Computed values

CH3F* dissociation to CH3* + F* over Si-terminated HfSi(210) (lattice constants b < c < a)
functional: rev-vdW-DF2
remark: a structure isn't fully relaxed
C-F distance in the transition state (breaking bond): 2.01 Å
magnitude of the transition state's imaginary frequency (rigid slab): 271 cm-1
net Bader charge on the adsorbate in the transition state: -0.45 e
zero-point correction to the forward barrier: -0.13 eV

CF2C(O)CHC(CF3)O* → CF3C(O)CHC(CF)O* + F* step on a θ-CuAl2(101) slab with mixed Al/Cu termination
functional: rev-vdW-DF2
remark: the saddle has no imaginary mode on a rigid slab
C-F distance in the transition state (breaking bond): 1.57 Å
net Bader charge on the adsorbate in the transition state: -3.00 e
zero-point correction to the forward barrier: -0.08 eV